Calculated properties

crystal, system, theory, remark, result
the aqueous reaction HF + SiF3(OP(O)(OH)2) → SiF4 + H3PO4, "undissociated molecules at 1 mol/L in pure water, no explicit solvent", r²SCAN-D4/SMD//B3LYP-D4, checked against only a few measurements; the continuum hydrates HF too weakly, ΔG at 25 °C -39.6 kJ mol⁻¹
solution-phase reaction HCl + InCl2(AsH2)(H2O) → AsH3 + InCl3(H2O) (solvent: water), "1 M undissociated species in pure water, implicit solvent only", DLPNO-CCSD(T)/CBS//B3LYP-D4 plus ωB97M-V/SMD solvation, checked against only a few measurements, ΔG at 25 °C -31.8 kJ mol⁻¹
the aqueous reaction Si(OH)2(CH3)2 + H3PO4 → Si(OH)(CH3)2(OP(O)(OH)2) + H2O, "undissociated molecules at 1 mol/L in pure water, no explicit solvent", LC-ωPBE-D3(BJ)/SMD//B3LYP-D4, checked against only a few measurements, ΔG at 25 °C -5.0 kJ mol⁻¹
solution-phase reaction H2O2 + Ge(OH)3(GeH3) → H2O + Ge(OH)3(OGeH3) (solvent: water), "1 M undissociated species in pure water, implicit solvent only", LC-ωPBE-D3(BJ)/SMD//B3LYP-D4, checked against only a few measurements, ΔG at 25 °C -365.0 kJ mol⁻¹
solution-phase reaction NH3 + Si(OH)(OSiH3)3 → Si(NH2)(OSiH3)3 + H2O (solvent: water), "1 M undissociated species in pure water, implicit solvent only", DLPNO-CCSD(T)/CBS//B3LYP-D4 plus ωB97M-V/SMD solvation, checked against only a few measurements, ΔG at 25 °C 45.5 kJ mol⁻¹
aqueous reaction HF + H12N4O2Si4 (SMILES O[Si]1(O)N[SiH2]N[SiH2]N[SiH2]N1) → SiF(OH)2(NHSiH2NHSiH2NHSiH2NH2), "1 M undissociated species in pure water, implicit solvent only", DLPNO-CCSD(T)/CBS//B3LYP-D4 plus ωB97M-V/SMD solvation, checked against only a few measurements; the continuum hydrates HF too weakly, ΔG at 25 °C -54.3 kJ mol⁻¹
solution-phase reaction HOCl + Si(OH)(SiH3)3 → HCl + Si(OH)(SiH3)2(OSiH3) (solvent: water), "1 M undissociated species in pure water, implicit solvent only", ωB97M-V/SMD//B3LYP-D4, checked against only a few measurements, ΔG at 25 °C -432.4 kJ mol⁻¹; electronic reaction energy -437.7 kJ mol⁻¹
aqueous reaction HOOCCOOH + Sn(OH)3(OIn(OH)2(H2O)) → In(OH)2(OC(O)(C(O)(OH)))(H2O) + Sn(OH)4, "1 M undissociated species in pure water, implicit solvent only", ωB97M-V/C-PCM//B3LYP-D4, checked against only a few measurements, ΔG at 25 °C -36.1 kJ mol⁻¹
reaction Nb(O)(OH)2(ONb(O)(OH)2) + H2O = 2 Nb(O)(OH)3 in aqueous medium, "1 M undissociated species in pure water, implicit solvent only", ωB97M-V/C-PCM//B3LYP-D4, checked against only a few measurements, ΔG at 25 °C 4.9 kJ mol⁻¹
the aqueous reaction HCl + SiH2(GeH3)2 → SiH2Cl(GeH3) + GeH4, "undissociated molecules at 1 mol/L in pure water, no explicit solvent", ωB97M-V/C-PCM//B3LYP-D4, checked against only a few measurements, ΔG at 25 °C -66.9 kJ mol⁻¹
the aqueous reaction H2O + Si(OH)3(GeH3) → Si(OH)4 + GeH4, "undissociated molecules at 1 mol/L in pure water, no explicit solvent", r²SCAN-D4/SMD//B3LYP-D4, checked against only a few measurements, ΔG at 25 °C -108.9 kJ mol⁻¹
solution-phase reaction HF + Si(OH)3(SnH3) → SiF(OH)3 + SnH4 (solvent: water), "1 M undissociated species in pure water, implicit solvent only", LC-ωPBE-D3(BJ)/SMD//B3LYP-D4, checked against only a few measurements; the continuum hydrates HF too weakly, ΔG at 25 °C -133.3 kJ mol⁻¹
solution-phase reaction H2O + SiH2(OH)(SiH3) → SiH2(OH)2 + SiH4 (solvent: water), "1 M undissociated species in pure water, implicit solvent only", LC-ωPBE-D3(BJ)/SMD//B3LYP-D4, checked against only a few measurements, ΔG at 25 °C -105.2 kJ mol⁻¹
aqueous reaction H2O2 + H16OSi10 (SMILES O[SiH]1[SiH]2[SiH2][SiH]3[SiH2][SiH]([SiH2]2)[SiH2][SiH]1[SiH2]3) → H2O + H16O2Si10 (SMILES O[Si]1(O)[SiH]2[SiH2][SiH]3[SiH2][SiH]([SiH2]2)[SiH2][SiH]1[SiH2]3), "1 M undissociated species in pure water, implicit solvent only", r²SCAN-D4/SMD//B3LYP-D4, checked against only a few measurements, ΔG at 25 °C -428.2 kJ mol⁻¹
solution-phase reaction Si(OH)2(NH2)(OSiH3) + H2O → Si(OH)3(NH2) + SiH3(OH) (solvent: water), "1 M undissociated species in pure water, implicit solvent only", ωB97M-V/C-PCM//B3LYP-D4, checked against only a few measurements, ΔG at 25 °C 5.9 kJ mol⁻¹
solution-phase reaction CH3C(O)OOH + SiH(GeH3)2(SiH3) → CH3COOH + SiH(GeH3)(SiH3)(OGeH3) (solvent: water), "1 M undissociated species in pure water, implicit solvent only", DLPNO-CCSD(T)/CBS//B3LYP-D4 plus ωB97M-V/SMD solvation, checked against only a few measurements, ΔG at 25 °C -412.8 kJ mol⁻¹
solution-phase reaction H2O2 + Si(GeH3)3(OSiH3) → H2O + Si(GeH3)2(OGeH3)(OSiH3) (solvent: water), "1 M undissociated species in pure water, implicit solvent only", ωB97M-V/SMD//B3LYP-D4, checked against only a few measurements, ΔG at 25 °C -446.8 kJ mol⁻¹; electronic reaction energy -461.1 kJ mol⁻¹
the aqueous reaction H2O + Si(OH)(GeH3)(SiH3)2 → Si(OH)2(SiH3)2 + GeH4, "undissociated molecules at 1 mol/L in pure water, no explicit solvent", r²SCAN-D4/SMD//B3LYP-D4, checked against only a few measurements, ΔG at 25 °C -77.9 kJ mol⁻¹
the aqueous reaction SiF2(CH2SiH3)2 + H2O → SiH3(CH3) + SiF2(OH)(CH2SiH3), "undissociated molecules at 1 mol/L in pure water, no explicit solvent", ωB97M-V/SMD//B3LYP-D4, checked against only a few measurements, ΔG at 25 °C -94.1 kJ mol⁻¹; electronic reaction energy -81.1 kJ mol⁻¹
aqueous reaction H14F2Si10 (SMILES F[Si]1(F)[SiH]2[SiH2][SiH]3[SiH2][SiH]([SiH2]2)[SiH2][SiH]1[SiH2]3) + H2O → H16F2OSi10 (SMILES O[Si](F)(F)[SiH]1[SiH2][SiH]2[SiH2][SiH2][SiH2][SiH]([SiH2]2)[SiH2]1), "1 M undissociated species in pure water, implicit solvent only", ωB97M-V/SMD//B3LYP-D4, checked against only a few measurements, ΔG at 25 °C -83.0 kJ mol⁻¹; electronic reaction energy -106.7 kJ mol⁻¹
solution-phase reaction HF + SiH2(NH2)(NHSiH3) → SiH2F(NH2) + SiH3(NH2) (solvent: water), "1 M undissociated species in pure water, implicit solvent only", ωB97M-V/C-PCM//B3LYP-D4, checked against only a few measurements, ΔG at 25 °C -80.1 kJ mol⁻¹
aqueous reaction C6H18O3Si3 (SMILES C[Si]1(C)O[Si](C)(C)O[Si](C)(C)O1) + H2O → Si(OH)(CH3)2(OSi(CH3)2(OSi(OH)(CH3)2)), "1 M undissociated species in pure water, implicit solvent only", PBE0-D3(BJ)/SMD//B3LYP-D4, checked against only a few measurements, ΔG at 25 °C 16.5 kJ mol⁻¹
solution-phase reaction CH3C(O)OOH + Si(OH)2(GeH3)2 → CH3COOH + Si(OH)2(GeH3)(OGeH3) (solvent: water), "1 M undissociated species in pure water, implicit solvent only", ωB97M-V/C-PCM//B3LYP-D4, checked against only a few measurements, ΔG at 25 °C -468.7 kJ mol⁻¹
"reaction Si(NH2)3(NHSi(NH2)3) + H2O = Si(NH2)4 + Si(OH)(NH2)3 (aqueous, as written)", "1 M undissociated species in pure water, implicit solvent only", DLPNO-CCSD(T)/CBS//B3LYP-D4 plus ωB97M-V/SMD solvation, checked against only a few measurements, ΔG at 25 °C -43.1 kJ mol⁻¹